First-principles data

Within DFT (r2SCAN), Ca3Ag2Au9 [Immm] is found to have an occupation n_4d per Ag atom of 9.9, a normalized first moment of the occupied Ag 4d projected density of states about E_F of -4.73 eV, an occupation n_5d per Au atom of 9.8 and a normalized first moment of the occupied Au 5d projected density of states about E_F of -4.34 eV.
Within r²SCAN+U, LaTi6O12 [Cm] is found to have an occupation n_2p per O atom of 4.9 and a barycentre of the filled part of the O 2p band referenced to the valence band edge E_v of -5.11 eV.
Within DFT (r2SCAN), Y2Pt3InAl4 [P-4m2] is found to have an occupation n_5p per In atom of 2.3, a normalized first moment of the occupied In 5p projected density of states about E_F of -3.69 eV, an occupation n_3p per Al atom of 2.2 and a normalized first moment of the occupied Al 3p projected density of states about E_F of -3.33 eV.
KAs4O6(N3) [P6/mmm] was studied in DFT (r2SCAN), where its occupation n_3p per K atom equals 6.0, its barycentre of the filled part of the K 3p band referenced to the valence band edge E_v equals -12.24 eV, its occupation n_4s per As atom equals 1.4, its barycentre of the filled part of the As 4s band referenced to the valence band edge E_v equals -7.77 eV, its occupation n_4p per As atom equals 1.7 and its barycentre of the filled part of the As 4p band referenced to the valence band edge E_v equals -4.66 eV.